Computed values

| crystal | space group | system | functional | average DOS within approximately ±0.2 eV of the Fermi level [states/eV per atom] |
|---|---|---|---|---|
| CaIn2SnBi2 | Pmc21 | (110) surface, 12.7 Å film | HISS | 0.263 |